Q: What does r²SCAN give for BaMgAu2 [R-3m, #166]?
A: The 5p-projected electron count per Ba site in the occupied bands is 6.0, the band center ε_5p − EF of occupied Ba states is -14.13 eV, the 5d-projected electron count per Au site in the occupied bands is 9.8 and the band center ε_5d − EF of occupied Au states is -4.82 eV.